Calculated properties

| compound | system | theory | remark | log10 of the rate in s⁻¹ per unoccupied site for gas-phase reactant at 1 Torr crossing the barrier at 100 °C | log10 of the rate in s⁻¹ per unoccupied site for gas-phase reactant at 1 Torr crossing the barrier at 200 °C | log10 of the rate in s⁻¹ per unoccupied site for gas-phase reactant at 1 Torr crossing the barrier at 300 °C | log10 of the rate in s⁻¹ per unoccupied site for gas-phase reactant at 1 Torr crossing the barrier at 400 °C |
|---|---|---|---|---|---|---|---|
| α-cristobalite SiO2(101) with 4.9 single silanols per nm² | reaction O-SbCl2* + H → O-SbCl* + HCl (ligand's removal by a hydrogen atom; following O-H* + SbCl3 → O-SbCl2* + HCl; the grafted Sb is bonded to one O of the surface), 1.63 nm² cell | transition-state theory on RPBE//r2SCAN+rVV10 | not checked against measurements | 3.6 | 3.9 | 4.2 | 4.4 |